DFT results

## clean (110) facet of W, reaction HfCp(NMe2)3 → C11H22HfN3* + H* (by C-H scission; HfCp(NMe2)3 = (cyclopentadienyl)tris(dimethylamido)hafnium) at a full inhibitor layer of hexafluoroacetylacetone (enol) (bound by Hhfac → C5HO2F6* + ½ H2; 2.0 per nm²), 1.48 nm² cell, gas at 10 Pa
transition-state theory on optB88-vdW//r2SCAN+rVV10 results
remark: not checked against measurements; with estimated vibrations
Arrhenius activation energy of the reaction from the adsorbed state (250 °C): 0.40 eV
log10 of the rate constant of the reaction from the adsorbed state in s⁻¹ (250 °C): 4.3
log10 of the reaction probability per collision (250 °C): -4.6